Computed values

a free-standing (001) film of 5 cation layers cut from monoclinic (P21/c) HfO2, bare; r2SCAN+rVV10 (remark: this method missed its lab check); cation interlayer relaxation Δd_1,2 vs. bulk (counted from the surface inward, top and bottom averaged) 1.7 %; cation interlayer relaxation Δd_2,3 vs. bulk (counted from the surface inward, top and bottom averaged) 1.5 %
unsupported 2-cation-layer (001) slab cleaved from ferroelectric o-ZrO₂ (Pca21), polar c axis, 2 H₂O adsorbed on each surface per 27 Å² cell, surfaces labeled by the as-cut polarization; r2SCAN+rVV10 (remark: not checked against measurements; the film left that phase as it relaxed, and what it became depends on the search); Δd_1,2/d_bulk (cation layers counted from the positive-polarization face) 6.2 %